| compound | symmetry | case | method | result | experimental value |
|---|---|---|---|---|---|
| delafossite YCuO$_{2}$ | R$\bar{3}$m | at 1.5 GPa | DFT-HSE06 | calculated electronic band gap 3.95 eV | YCuO2 (phase not stated) at ambient pressure: optical gap 3.5 eV |
| FeSn2 | I4/mcm | spins alternating (001) planes | DFT-PBEsol | DOS within ~0.4 eV of E$_{F}$ 1.137 states/eV per atom; highest spin moment of any atom 0.000 μB; energy relative to the ferromagnetically initialized state 178.7 meV per Fe atom | FeSn2 (tetragonal, I4/mcm): ordered moment 1.6 μB (for Fe, neutron diffraction) |
| GaAs | - | +2.4% biaxial strain in the (110) plane | bond-order (force field) | elastic strain energy 11.78 meV per atom; average in-plane normal stress (+ tensile, − compressive) 3.384 GPa | - |
| Ni$_{2}$Al$_{5}$ | I4/mmm | +2.4% uniaxial strain along [110] | DFT (LDA) | average volume per atom 13.6 Å3/atom | - |